At the r2SCAN meta-GGA level, SrPtIn4 (space group Pmma) shows a density of states at the Fermi level of 0.35 per eV per atom.

According to r2SCAN meta-GGA, LaAu10Al2 (space group Fmmm) has a density of states at the Fermi level of 0.35 per eV per atom.

At the r2SCAN meta-GGA level, Cr6RuIr5 (space group Immm) shows a density of states at the Fermi level of 1.29 per eV per atom.

According to r2SCAN meta-GGA, Y2Ni4CuGe3 (space group P-4m2) has a density of states at the Fermi level of 0.64 per eV per atom.

At the r2SCAN meta-GGA level, Cu3Zn5 (space group Cmmm) shows a density of states at the Fermi level of 0.21 per eV per atom.

According to r2SCAN meta-GGA, Ba2ZnTaO6 (space group Fm-3m) has a density of states at the Fermi level of 0.49 per eV per atom.

According to r2SCAN meta-GGA, Ru3GaAl2 (space group Cmmm) has a density of states at the Fermi level of 0.81 per eV per atom.

According to r2SCAN meta-GGA, TiV5Pd2 (space group P-4m2) has a density of states at the Fermi level of 0.97 per eV per atom.

At the r2SCAN meta-GGA level, Hf2ZnAl2 (space group C2/m) shows a density of states at the Fermi level of 0.51 per eV per atom.

At the r2SCAN+U level, Tl2PbNi2O6 (space group C2/m) shows a density of states at the Fermi level of 0.27 per eV per atom.

According to r2SCAN meta-GGA, SrMg2In4 (space group I4/mmm) has a density of states at the Fermi level of 0.41 per eV per atom.

At the r2SCAN meta-GGA level, Ta2Nb4Au3C3 (space group C2/c) shows a density of states at the Fermi level of 0.50 per eV per atom.

At the r2SCAN meta-GGA level, Mg9InAl2 (space group P4/mmm) shows a density of states at the Fermi level of 0.40 per eV per atom.

At the r2SCAN meta-GGA level, CaAgAuAl2 (space group Imm2) shows a density of states at the Fermi level of 0.45 per eV per atom.

According to r2SCAN meta-GGA, TiPd9In2 (space group P4/mmm) has a density of states at the Fermi level of 0.55 per eV per atom.

According to r2SCAN meta-GGA, TiV5Mn4 (space group P4/mmm) has a density of states at the Fermi level of 0.63 per eV per atom.

According to r2SCAN meta-GGA, HfZrCTe (space group P6_3mc) has a density of states at the Fermi level of 0.19 per eV per atom.

At the r2SCAN+rVV10 level, Fr3P2 (space group C2/c) shows a density of states at the Fermi level of 0.46 per eV per atom.

At the r2SCAN meta-GGA level, CaNi3RhC (space group P6/mmm) shows a density of states at the Fermi level of 0.59 per eV per atom.

At the r2SCAN meta-GGA level, Y2Rh6Si (space group Fm-3m) shows a density of states at the Fermi level of 0.80 per eV per atom.

At the r2SCAN meta-GGA level, MgNb4Ir5 (space group P4/mmm) shows a density of states at the Fermi level of 0.75 per eV per atom.

According to r2SCAN+rVV10, BaZnBi2 (space group I4/mmm) has a density of states at the Fermi level of 0.14 per eV per atom.

At the r2SCAN+rVV10 level, K3U3VSe8 (space group R-3m) shows a density of states at the Fermi level of 0.24 per eV per atom.

According to r2SCAN meta-GGA, Ba3Pd2Ge4 (space group C2/m) has a density of states at the Fermi level of 0.41 per eV per atom.